crystal & symmetry & case & theory & shear modulus (at small strain) [GPa] \\
\hline
RuO2 (ruthenium dioxide) & P4_2/mnm, tetragonal & rutile-type, [001] shear of (010) planes, otherwise stress-free & r²SCAN & 123 \\
ZrSi2 (zirconium disilicide) & Cmcm, orthorhombic & C49 structure, axes c < a < b, in shear on (100) along [001], other stresses relaxed & r²SCAN & 125 \\
SiO2 (silica) & P4_12_12, tetragonal & α-cristobalite structure, shear system (001)[010], remaining stresses zero & r²SCAN & 76 \\
Ru & Fm-3m & in shear on (111) along [-1-12], other stresses relaxed & r²SCAN & 153 \\
MgAl2O4 (magnesium aluminate) & Fd-3m, cubic & spinel structure, shear on (111) along [1-10], other stresses relaxed & r²SCAN & 78 \\
Pt2Si (diplatinum silicide) & I4/mmm, tetragonal & sheared along [100] on (010), cell otherwise free to relax & r²SCAN & 174 \\
RhAl & Pm-3m & in shear on (110) along [001], other stresses relaxed & r²SCAN & 123 \\
AlP (aluminum phosphide) & F-43m, cubic & sheared along [11-2] on (111), cell otherwise free to relax & r²SCAN & 42 \\
ZrC (zirconium carbide) & Fm-3m, cubic & sheared along [11-2] on (111), cell otherwise free to relax & r²SCAN & 174 \\
GaP (gallium phosphide) & F-43m, cubic & sheared along [-1-12] on (111), cell otherwise free to relax & r²SCAN & 48 \\